When DyErO2Br2 in P4mm, No. 99 is calculated with r2SCAN+rVV10, the splitting of the top two valence bands is 0.04 eV.
We ran DFT (r2SCAN) on Zn2ZrF8 in C2/m, No. 12 and found that its splitting of the top two valence bands is 0.00 eV.
When Ca2SnI6 in P-31m, No. 162 is calculated with r2SCAN+rVV10, the splitting of the top two valence bands is 1.09 eV.
We ran DFT (r2SCAN) on Sr2CuZn2P3 in P63/mmc and found that its splitting of the top two valence bands is 0.00 eV.
When CaPbTi2O6 in Amm2, No. 38 is calculated with DFT (r2SCAN), the splitting of the top two valence bands is 0.69 eV.
When K5Na3Br8 in R-3m, No. 166 is calculated with r2SCAN+rVV10, the splitting of the top two valence bands is 0.00 eV.
When CeCu2P2 in P-3m1, No. 164 is calculated with DFT (r2SCAN), the splitting of the top two valence bands is 0.00 eV.
We ran r2SCAN+rVV10 on K3Sm2ErSe6 in C2/m, No. 12 and found that its splitting of the top two valence bands is 0.00 eV.
When BiMg2O2(PO4) in Cmcm, No. 63 is calculated with DFT (r2SCAN), the splitting of the top two valence bands is 0.00 eV.
When C10H22N2O in C2/c, No. 15 is calculated with r2SCAN+rVV10, the splitting of the top two valence bands is 0.00 eV.
When CsMgCd3As3 in Pmm2, No. 25 is calculated with r2SCAN+rVV10, the splitting of the top two valence bands is 0.00 eV.
When Ga2TeSeS in Cc, No. 9 is calculated with r2SCAN+rVV10, the splitting of the top two valence bands is 0.12 eV.
When C16H10BrNO2 in P-1 is calculated with r2SCAN+rVV10, the splitting of the top two valence bands is 0.00 eV.
We ran r2SCAN+rVV10 on C2H3InO5 in I-42d, No. 122 and found that its splitting of the top two valence bands is 0.00 eV.
When K3BS3 in P21/c, No. 14 is calculated with r2SCAN+rVV10, the splitting of the top two valence bands is 0.00 eV.
When Zr3Pt3As4 in I-43d is calculated with DFT (r2SCAN), the splitting of the top two valence bands is 0.00 eV.
When Ba7Sr5W4N16 in P21 is calculated with DFT (r2SCAN), the splitting of the top two valence bands is 0.00 eV.
When BaSrZnP2 in Cmc21, No. 36 is calculated with r2SCAN+rVV10, the splitting of the top two valence bands is 0.09 eV.
We ran DFT (r2SCAN) on Ra3SrSn2O6 in P-3m1, No. 164 and found that its splitting of the top two valence bands is 0.73 eV.
When C44H24N4 in P-1, No. 2 is calculated with r2SCAN+rVV10, the splitting of the top two valence bands is 0.27 eV.
We ran r2SCAN+rVV10 on POCl2F in P21/c, No. 14 and found that its splitting of the top two valence bands is 0.00 eV.
We ran DFT (r2SCAN) on monoclinic LiYO2 in P21/c, No. 14 and found that its splitting of the top two valence bands is 0.00 eV.
When SrLuCuSe3 in Cmcm, No. 63 is calculated with DFT (r2SCAN), the splitting of the top two valence bands is 0.00 eV.
We ran r2SCAN+rVV10 on CsRb3Ag2As2 in Pm, No. 6 and found that its splitting of the top two valence bands is 0.31 eV.
We ran r2SCAN+rVV10 on C14H21N3OS in P-1, No. 2 and found that its splitting of the top two valence bands is 0.00 eV.
We ran r2SCAN+rVV10 on 1T-SnS2 and found that its splitting of the top two valence bands is 0.02 eV.
We ran r2SCAN+rVV10 on (NO)(BrF4) in I4cm, No. 108 and found that its splitting of the top two valence bands is 0.00 eV.
We ran r2SCAN+rVV10 on K8H3Br4Cl in R-3m and found that its splitting of the top two valence bands is 0.00 eV.
We ran DFT (r2SCAN) on CsAlH5As3O12 in Cc, No. 9 and found that its splitting of the top two valence bands is 0.00 eV.
We ran r2SCAN+rVV10 on ZnIn2Te4 in P-42m and found that its splitting of the top two valence bands is 0.00 eV.
When BiGaSeO6 in P-31c, No. 163 is calculated with DFT (r2SCAN), the splitting of the top two valence bands is 1.06 eV.
When Mg2(PO4)Cl in Pna21, No. 33 is calculated with DFT (r2SCAN), the splitting of the top two valence bands is 0.00 eV.